formula  symmetry  case  functional  result
GaB4As4Sb  I-4  -  r²SCAN  calculated band gap 1.2 eV
Rb2Zn3S4  Ibam  Sb substituting for S, 1 in 16  r²SCAN+D3(BJ)  substitution energy 3.3 eV
β-CNb<sub>2</sub>  -  As<sub>Nb</sub> center, substituted fraction x = 1/18  PET-OMat-S (machine-learned potential)  substitution energy 3.1 eV
rhombohedral In<sub>3</sub>Te<sub>4</sub>  R-3m  -  r²SCAN  density of states within about 0.4 eV of the Fermi level 0.222 states/eV per atom